Calculated properties

crystal & symmetry & theory & remark & result \\
\hline
BiLuO8PY & I-4m2 & DFT (PBEsol) & doubtful & hole effective mass (harmonic mean over directions) 6.116 m0 \\
MgCd4Te5 & R3m & r2SCAN+rVV10 & - & hole effective mass (harmonic mean over directions) 0.267 m0 \\
K4O3Pd2S3 & Cm & DFT (PBEsol) & doubtful & hole effective mass (harmonic mean over directions) 2.974 m0 \\
ZnGePAs & Cc & DFT (PBEsol) & - & hole effective mass (harmonic mean over directions) 0.132 m0; Hill-averaged shear modulus GH 45.48 GPa; isotropic Young's modulus in the Voigt–Reuss–Hill (VRH) scheme 113.6 GPa; highest Γ-point phonon frequency of the simulation cell 368.9 1/cm; Poisson's ratio (Hill) 0.249; polycrystalline longitudinal sound velocity 5.310 km s⁻¹ \\
F6LiNb & C2/m & r2SCAN meta-GGA & doubtful & hole effective mass (harmonic mean over directions) 3.993 m0 \\
BeMgSe4Zn2 & P3m1 & r2SCAN+D3(BJ)-ATM & - & hole effective mass (harmonic mean over directions) 0.452 m0 \\
Au6NbS8Ta & P-4m2 & r2SCAN-L & - & hole effective mass (harmonic mean over directions) 0.573 m0 \\
K2O6OsSr & Fm-3m & DFT (PBEsol) & doubtful & hole effective mass (harmonic mean over directions) 2.723 m0 \\
KSScSe & P3m1 & DFT-LDA & doubtful & hole effective mass (harmonic mean over directions) 0.460 m0 \\
InO6Sc3 & P-3m1 & r2SCAN meta-GGA & - & hole effective mass (harmonic mean over directions) 0.882 m0 \\
KAgZnS2 & P2/c & DFT-LDA & - & hole effective mass (harmonic mean over directions) 0.484 m0 \\
CdPb3S3Se & R3m & BEEF-vdW & - & hole effective mass (harmonic mean over directions) 0.369 m0 \\